Simulation summary

Q: What does SG4 give for In substituting for Ag (site 1 of 2) in TiAg3Zn12 (space group P4/mmm) (1 in 6)?
A: The density of states within about 0.4 eV of the Fermi energy is 0.351 states/eV per atom.